Simulation summary

Formula	Case	Theory	Remark	Result
PF$_2$O on the (110) surface of molybdenum	-	rev-vdW-DF2	-	smallest bond length between O of the adsorbate and Mo of the surface 2.23 Å; smallest bond length between P of the adsorbate and Mo of the surface 2.39 Å; d_O–P of the adsorbed species 1.61 Å; largest P-F bond length inside the adsorbate 1.60 Å
atomically adsorbed oxygen on bare β-Mo$_2$N(001)	0.69/nm² coverage	r2SCAN+rVV10	the surface is metastable, as it has a lower form	shortest O_ads–Mo_surf bond distance 1.99 Å